| compound | case | method | remark | C_Q (e²qQ/h) of ⁶⁷Zn [MHz] |
|---|---|---|---|---|
| amorphous InGaZnO4 of low density (4.75 g/cm³) | Zn atom (bonded to 4 O at 1.89 to 1.96 Å), defect-free, quenched sample 8 | LAK on r2SCAN geometries | such values missed their lab check; a learned potential made the glass | 14.3 |